Simulation summary

α-cristobalite SiO2(101) with 4.9 single silanols per nm², band of the O-H stretch of weakly hydrogen-bonded OH bonded to Si (the higher in wavenumber of 2 such; 2 modes per cell) at the reacting site before the step Hf-O-H* + HfCl4 → Hf-O-HfCl3* + HCl (earlier: HfCl4 binds at O-H and loses Cl as HCl, then H2O replaces the grafted group's Cl with OH, releasing HCl (three times)), 1.6 nm² cell by GGA-PBEsol (remark: not checked against measurements; rough, from few k-points) -> in-plane infrared intensity I_x + I_y per cell 670 km/mol
β-Si₃N₄(0001) covered with NH₂ (6.0 nm⁻²) and NH (6.0 nm⁻²), band of the Hf-N stretch of NH2 bonded to Hf (the lower in wavenumber of 2 such; one mode per cell) at the reacting site after the step N-HfCl2(NH2)* + NH3 → N-HfCl(NH2)2* + HCl (earlier: HfCl4 binds at N-H and loses Cl as HCl, then NH3 replaces the grafted group's Cl with NH2, releasing HCl), slab model with a cell area of 1.5 nm² by GGA-PBEsol (remark: not checked against measurements; the product may have lower forms; less sure, as it couples to atoms that were held; rough, from few k-points) -> in-plane infrared intensity I_x + I_y per cell 280 km/mol
hydroxylated α-Al₂O₃(0001) (15.3 bridging OH/nm²), band of the symmetric Al-O stretch of OH bonded to two Al (one mode per cell) at the reacting site after the step O-H* + (O)2HfCl2* → (O)3HfCl* + HCl (earlier: HfCl4 binds at O-H and loses Cl as HCl, then the grafted group loses Cl as HCl to another O-H), slab model with a cell area of 1.4 nm² by GGA-PBEsol (remark: not checked against measurements; the product may have lower forms; less sure, as it couples to atoms that were held) -> surface-normal component of the infrared intensity per cell 9.2 km/mol
(NH₂ + H)/Si(100)-(2×1) with one pair on every dimer and all pairs oriented alike along the row, band of the antisymmetric C-H stretch of CH3 bonded to C (6 modes per cell) at the reacting site after the step N-H* + Hf(NEtMe)4 → N-Hf(NEtMe)3* + HNEtMe, slab model with a cell area of 1.2 nm² by r2SCAN+rVV10 (remark: not checked against measurements; the product may have lower forms) -> surface-normal component of the infrared intensity per cell 26 km/mol